Task: estimate the DFT (r2SCAN) result for tetragonal ZrTiPd(101) surface (P4/mmm) (12.2 Å thick film).
Answer: mean nearest-neighbour (NN) spacing 2.722 Å, vertical distance between the film's topmost and bottommost nuclei 11.00 Å and smallest interatomic separation 2.550 Å

Task: estimate the r2SCAN+SOC result for the neutral W vacancy (V_W) (next to 6 Ta and 2 W) in rhombohedral Ta₂W₃ (R3̄m) (in the tantalum-rich limit, using a cell of 35 atoms).
Answer: E_f 3.30 eV

Q: What does r2SCAN+SOC give for an Ag-for-Au substitution (Ag_Au) in L10 AuCu (x_Ag = 25%)?
A: The density of electronic states g(E) within roughly 0.4 eV on either side of the Fermi level is 0.291 states/eV per atom.

Task: estimate the hybrid DFT (HSE06) result for monoclinic Hf₂ZnSi (P2₁/m).
Answer: density of electronic states g(E) within roughly 0.2 eV on either side of the Fermi level 0.414 states/eV per atom

Q: What does hybrid DFT (HSE06) give for NaCl-type RaO(110) surface (16.0 Å thick film)?
A: The calculated bandgap energy is 2.12 eV.

Q: What does hybrid DFT (HSE06) give for a Si-for-Ag substitution (Si_Ag) in chalcopyrite AgInSe₂ (substituted fraction x = 1/10) (remark: doubtful: it includes the strain energy of another functional's geometry)?
A: The ΔE_sub is 3.06 eV.

Task: estimate the r2SCAN+SOC result for a neutral Ir-on-Si antisite in LaIr2GeSi (I4mm) (25-atom cell).
Answer: density of electronic states g(E) within roughly 0.4 eV on either side of the Fermi level 0.390 states/eV per atom

Q: What does DFT (r2SCAN) give for a Br-for-Se substitution (Br_Se) in rhombohedral CdHg₃SeTe₃ (R3m) (substituted fraction x = 1/4)?
A: The cell parameter a is 9.235 Å, the lattice constant c is 11.30 Å, the ⟨d⟩ from the doped site to its 4 NNs is 3.169 Å and the per-atom volume change ΔV/V0 is 2.676 %.

Q: What does DFT (PBEsol) give for tetragonal CaCu₂Zn₂ (I4/mmm)?
A: The density of electronic states g(E) within roughly 0.4 eV on either side of the Fermi level is 0.459 states/eV per atom.

Q: What does DFT (PBEsol) give for IrCo2Al4 (R-3m)?
A: The density of electronic states g(E) within roughly 0.4 eV on either side of the Fermi level is 0.582 states/eV per atom.

Q: What does hybrid DFT (HSE06) give for a W-for-Nb substitution (W_Nb) in cubic Nb₃Cr₃C (Fd3̄m) (substituted fraction x = 1/12)?
A: The density of electronic states g(E) within roughly 0.4 eV on either side of the Fermi level is 0.484 states/eV per atom.

Q: What does DFT (PBEsol) give for MnPd4Al5 (P4/mmm)?
A: The net magnetization is 0.12 μB/atom.

Task: estimate the HISS result for Ag substituting for Zn in Hg4ZnSe5 (I-4m2) (1 in 5) (remark: doubtful).
Answer: total magnetization of the cell 0.250 Bohr magnetons and maximum atom-resolved spin moment 0.026 Bohr magnetons

Q: What does N12 give for Sn substituting for Bi in Pt5GaBi (P4/mmm) (1 in 4)?
A: The density of electronic states g(E) within roughly 0.4 eV on either side of the Fermi level is 0.413 states/eV per atom.

Task: estimate the DFT (PBEsol) result for a neutral H interstitial in BiRu3O6 (R3) (30-atom cell, from the pure elements).
Answer: E_f 0.17 eV

Task: estimate the optPBE-vdW result for the neutral N vacancy (V_N) (next to 3 Al and 1 Ga) in cubic GaAl₆BN₈ (F4̄3m) (32 atoms/cell) (remark: doubtful: the moment doesn't fit the electron count, so bands are partly filled on this k-mesh).
Answer: total magnetization of the cell 0.888 Bohr magnetons and maximum atom-resolved spin moment 0.117 Bohr magnetons

Task: estimate the SevenNet-l3i5+D3(BJ) (machine-learned potential) result for monoclinic In₂Se₃S₂ (Cm).
Answer: max. Γ phonon freq. (computed cell) 276.4 cm^-1

Task: estimate the EAM (force field) result for cubic PdCu₂Al (F4̄3m).
Answer: lowest ω_opt(Γ) (< 0 if imaginary) 144.6 cm^-1

Q: What does DFT-LDA give for monoclinic SrTeH₆ (C2/m)?
A: The E_form is 0.15 eV/atom.

Task: estimate the mBJ result for triclinic Mg₂Al₃GaS₄Se₄ (P1).
Answer: calculated bandgap energy 3.88 eV

Task: estimate the DFT (PBEsol) result for hexagonal Zr₆ZnBi₂ (P6̄2m).
Answer: E_form -0.39 eV/atom

Task: estimate the MACE-MPA-0 (machine-learned potential) result for orthorhombic Cs₄Cu₃AgO₄ (Fmm2).
Answer: Hill shear modulus 8.29 GPa, aggregate Young's modulus Y (VRH) 22.22 GPa, max. Γ phonon freq. (computed cell) 574.2 cm^-1, mixing enthalpy with respect to I4/mmm CsAgO and I4/mmm CsCuO -3.521 meV per atom, Voigt-Reuss-Hill Poisson ratio ν_VRH 0.340 and polycrystalline P-wave velocity 2.695 km s⁻¹

Task: estimate the DFT (PBEsol) result for monoclinic EuLaI₄ (C2/c) (remark: doubtful).
Answer: density of electronic states g(E) within roughly 0.4 eV on either side of the Fermi level 0.641 states/eV per atom

Task: estimate the LAK result for Zr substituting for Lu in KLuW2O8 (C2/c) (1 in 4).
Answer: calculated maximum gap around the Fermi energy 3.533 eV and calculated E_LUMO − E_HOMO 0.000 eV